Computed values

a photodiode's simulation (drift-diffusion, with HSE06's gap and carriers and r²SCAN+rVV10's spectrum) run on tetragonal TiNBr (P4/nmm), wavelength: 850, thickness: 1500, diameter: 30, bias: 3, gap: HSE06, bands: hse06 finished: QE at 850 nm = 92 %, saturation photocurrent density = 2807.8 A/cm²